Calculated properties

With DFT (PBEsol), we obtain for LiFeMn2O6 (R3, no. 146) a density of 4.876 g/cm³, a mean distance to the nearest neighbour of 1.868 Å, a lattice constant a of 4.845 Å, a lattice constant c of 13.50 Å and a mean distance from the Li site to its 3 nearest neighbours of 1.960 Å.
With DFT (PBEsol), we obtain for a nanosheet of Ge4NH4I (remark: doubtful) an electron affinity of 3.4 eV.